When TiBr2 (P-3m1) is calculated with r2SCAN, the volume is 27.7 Å³ per atom.